Simulation summary

At the GGA-PBEsol level, a film with its surfaces parallel to the (100) planes of VTaC<sub>2</sub> (≈13 Å thick, V → Nb substitution at the outermost V sites) shows a WF of 3.69 eV. According to GGA-PBEsol, the monoclinic Co<sub>2</sub>Ag<sub>2</sub>Cu (001) surface in C2/m, #12 (film thickness 16.6 Å) has a WF of 4.48 eV. According to BEEF-vdW, a film with its surfaces parallel to the (10-11) planes of Nb<sub>6</sub>Ni<sub>7</sub> (thickness: approx. 8 Å) has a WF of 4.33 eV. According to GGA-PBEsol, the trigonal FeCo<sub>3</sub>Pd<sub>2</sub> (11-20) surface in P3m1, #156 (film thickness 3.9 Å) has a WF of 4.68 eV. At the vdW-DF-cx level, the hexagonal Zr<sub>3</sub>Co<sub>2</sub>PdAl<sub>3</sub> (10-10) surface in P-62m, #189 (film thickness 6.0 Å) shows a WF of 3.12 eV. At the r²SCAN level, the (10-10) surface of ZrCoZn in P-62m (17.6 Å film) shows a WF of 3.72 eV. At the r²SCAN level, the trigonal Mg<sub>2</sub>Sc<sub>3</sub>Pd<sub>4</sub> (10-10) surface in P-3m1, #164 (film thickness 7.9 Å) shows a WF of 3.56 eV. According to HSE, the hexagonal Ba<sub>2</sub>Au<sub>6</sub>Ge<sub>3</sub> (10-10) surface in P-62m, #189 (film thickness 13.6 Å) has a WF of 3.13 eV.